First-principles data

DD-PBE0 on HSE06 geometries predicts that a complex of a fluorine interstitial defect and oxygen substituting for carbon in 4H-CSi in P63mc, No. 186 (4H polytype, charge 0, spin 1/2, on the quasi-cubic site of C, about Cs symmetry, nucleus: F with 2 Si at 1.67 to 1.98 Å, part of the defect, 1.98 Å from the atom with the most spin) has a ¹⁹F isotropic hyperfine interaction A_iso of 492 MHz, an anisotropic hf coupling A_aniso of ¹⁹F (A∥ = A_iso + 2A_aniso) of 7.95 MHz and a net spin within the atom's Voronoi cell of 0.020 electrons.

DD-PBE0 on HSE06 geometries predicts that Mg on Zn's site next to interstitial F in InGaZnO4 in P2/m (Ga and Zn ordered in rows, charge 0, spin 1/2, about C1 symmetry, nucleus: F with 1 Ga at 1.85 Å and 1 Mg at 1.88 Å, part of the defect, 2.26 Å from the atom with the most spin) (remark: a lower, rearranged state exists) has a ¹⁹F isotropic hyperfine interaction A_iso of 66.7 MHz, an anisotropic hf coupling A_aniso of ¹⁹F (A∥ = A_iso + 2A_aniso) of 66.0 MHz and a net spin within the atom's Voronoi cell of 0.030 electrons.

r²SCAN on HSE06 geometries gives a complex of fluorine substituting for oxygen and arsenic substituting for silicon in alpha-quartz O2Si in P3221, No. 154 (charge -1, spin 1/2, about C1 symmetry, nucleus: F with 1 Si at 1.58 Å, part of the defect, 2.83 Å from the atom with the most spin) (remark: this charge is never the stable one; in a test radical the isotropic part was over 25% off the all-electron value) a ¹⁹F isotropic hyperfine interaction A_iso of 178 MHz and an anisotropic hf coupling A_aniso of ¹⁹F (A∥ = A_iso + 2A_aniso) of 15.1 MHz.

HSE06 gives a complex of fluorine substituting for oxygen and carbon substituting for oxygen in m-HfO2 (charge +2, spin 1/2, on the O site with 3 Hf at a mean 2.08 Å and the O site with 3 Hf at a mean 2.08 Å, about C1 symmetry, nucleus: F with 3 Hf at 2.15 to 2.25 Å, part of the defect, 2.74 Å from the atom with the most spin) (remark: in a test radical the isotropic part was over 25% off the all-electron value) a ¹⁹F isotropic hyperfine interaction A_iso of 69.1 MHz and an anisotropic hf coupling A_aniso of ¹⁹F (A∥ = A_iso + 2A_aniso) of 16.9 MHz.